Simulation summary

hexagonal Ag3Ca3P2Si (P-62m)
functional: r²SCAN
remark: metallic, and in good metals electrons carry most of the heat
bulk modulus divided by modulus of rigidity: 1.72
speed of longitudinal sound waves: 5.09 km/s
transverse sound velocity: 2.92 km/s
mean sound velocity v_m: 3.24 km/s
T_D: 355 K
minimal lattice thermal conductivity (k_min): 0.82 W/(m·K)

tetragonal Mg2NSnY (P4/mmm)
functional: r²SCAN
tin electric field gradient (V_zz): 8.54 ×10²¹ V/m²
electric field gradient asymmetry η at the tin nucleus: 0.00
nitrogen electric field gradient (V_zz): -4.16 ×10²¹ V/m²
electric field gradient asymmetry η at the nitrogen nucleus: 0.00
N quadrupolar coupling constant C_Q (absolute value): 2.06 MHz
N NQR frequency ν_NQR (highest line): 1.54 MHz